First-principles data

1. [Co(C₃H₄N₂)₂(H₂O)₄]2+ in water, octahedral, quartet, ligand bound by 2 ring N, protonated at ring N ×2; ligand, in any protonation state: imidazole: ωB97M-V/SMD//B3LYP-D4 with no outer waters Wiberg bond order from Co to the ligand's ring N 0.23, lowest Wiberg bond order from Co to water 0.13, highest Wiberg bond order from Co to water 0.15
2. aqueous [Co(C2H2N3)(H2O)5]⁺, octahedral, quartet, ligand bound by 1 ring N; ligand, in any protonation state: 1,2,4-triazole: ωB97M-V/SMD//B3LYP-D4 with no outer waters Wiberg bond order from Co to the ligand's ring N 0.26, lowest Wiberg bond order from Co to water 0.14, highest Wiberg bond order from Co to water 0.15